DFT results

rev-vdW-DF2 gives the band of the umbrella of CH3 bonded to N (4 modes per cell) at the reacting site after the step O-SiMe3* + SiH(NMe2)3 → O-SiH(NMe2)2* + SiMe3(NMe2) (earlier: SiMe3(NMe2) binds at O-H and loses NMe2 as HNMe2) on Q³ α-cristobalite SiO$_2$(101) surface (4.9 SiOH nm⁻²) (supercell cross-section 1.6 nm²) (remark: such values missed their lab check in r2SCAN+rVV10; the product may have lower forms) an intensity-weighted ⟨ν̃_harm⟩ of 1408 1/cm.